Within DFT-r2SCAN, Sc₄Ni₂RuIn in R3̄m, no. 166 is found to have an interband ε2 (0.5 eV) of 86, an interband ε2 (0.75 eV) of 60, an interband ε2 (1 eV) of 23, an interband ε2 (1.25 eV) of 14, an interband ε2 (1.5 eV) of 9.3 and an interband ε2 (2 eV) of 12.
Within r²SCAN+rVV10, Cu₂HgSnTeSe₃ in Cm, no. 8 is found to have an interband ε2 (3 eV) of 6.2 and an interband ε2 (5 eV) of 8.5.
LiLa₂Ge₄Si₂ in Cmmm, no. 65 was studied in DFT-r2SCAN, where its interband ε2 (3 eV) equals 13 and its interband ε2 (5 eV) equals 7.7.
Within DFT-r2SCAN, Nb₂V₃Fe in P6₃/mmc, no. 194 is found to have an interband ε2 (0.5 eV) of 62, an interband ε2 (0.75 eV) of 54, an interband ε2 (1 eV) of 45, an interband ε2 (1.25 eV) of 42, an interband ε2 (1.5 eV) of 41 and an interband ε2 (2 eV) of 36.
Within DFT-r2SCAN, Sc₄RuPt₂ in R3̄m, no. 166 is found to have an interband ε2 (3 eV) of 9.1 and an interband ε2 (5 eV) of 9.7.
Within DFT-r2SCAN, RhZn5 in Immm is found to have an interband ε2 (3 eV) of 19 and an interband ε2 (5 eV) of 10.
Within DFT-r2SCAN, Fe₄ZnGaC₂ in P6̄m2, no. 187 is found to have an interband ε2 (3 eV) of 13 and an interband ε2 (5 eV) of 16.
Zr₁₀RhSb₅ in I422, no. 97 was studied in DFT-r2SCAN, where its interband ε2 (0.5 eV) equals 71, its interband ε2 (0.75 eV) equals 61, its interband ε2 (1 eV) equals 42, its interband ε2 (1.25 eV) equals 32, its interband ε2 (1.5 eV) equals 25 and its interband ε2 (2 eV) equals 14.
Ba₂Pt₂Sn in C2/c, no. 15 was studied in DFT-r2SCAN, where its interband ε2 (3 eV) equals 7.9 and its interband ε2 (5 eV) equals 6.6.
Within DFT-r2SCAN, V₂AlSb₃ in P4̄m2, no. 115 is found to have an interband ε2 (3 eV) of 23 and an interband ε2 (5 eV) of 17.
SmNiSi2 in Cmcm was studied in DFT-r2SCAN, where its interband ε2 (0.5 eV) equals 33, its interband ε2 (0.75 eV) equals 20, its interband ε2 (1 eV) equals 15, its interband ε2 (1.25 eV) equals 16, its interband ε2 (1.5 eV) equals 18 and its interband ε2 (2 eV) equals 18.
Within r²SCAN+rVV10, AgIn₃As₂Te₂ in P4̄m2, no. 115 is found to have an interband ε2 (0.5 eV) of 2.1, an interband ε2 (0.75 eV) of 2.3, an interband ε2 (1 eV) of 2.5, an interband ε2 (1.25 eV) of 3.3, an interband ε2 (1.5 eV) of 3.4 and an interband ε2 (2 eV) of 6.1.
La3Pt2Ga3 in Cmcm was studied in DFT-r2SCAN, where its interband ε2 (0.5 eV) equals 71, its interband ε2 (0.75 eV) equals 50, its interband ε2 (1 eV) equals 38, its interband ε2 (1.25 eV) equals 27, its interband ε2 (1.5 eV) equals 21 and its interband ε2 (2 eV) equals 12.
Within DFT-r2SCAN, Ni₄BP in P4/mmm, no. 123 is found to have an interband ε2 (3 eV) of 11 and an interband ε2 (5 eV) of 7.3.
Sc₂ZrAl in I4̄m2, no. 119 was studied in DFT-r2SCAN, where its interband ε2 (3 eV) equals 12 and its interband ε2 (5 eV) equals 5.7.
Within DFT-r2SCAN, Zr6InAl in Pm-3 is found to have an interband ε2 (3 eV) of 11 and an interband ε2 (5 eV) of 7.0.